yttrium niobate in #4, (100) surface, 5.1 Å thick; PBEsol; ⟨d$_{NN}$⟩ 1.963 angstrom; film thickness measured between the outermost atomic centers 4.285 angstrom; shortest interatomic distance d$_{min}$ 1.811 angstrom